Calculated properties

r2SCAN+rVV10 gives (BCl3)(BI2Cl) [Pm] an energy spacing of the two uppermost valence bands of 0.51 eV.
r2SCAN+rVV10 gives C4H6O2N2 [P21/c] an energy spacing of the two uppermost valence bands of 0.00 eV.
r2SCAN+rVV10 gives As1 Ba1 Li1 [P-6m2] an energy spacing of the two uppermost valence bands of 0.41 eV.
r²SCAN gives Ca1 Mg6 O8 Zn1 [P4/mmm] an energy spacing of the two uppermost valence bands of 0.64 eV.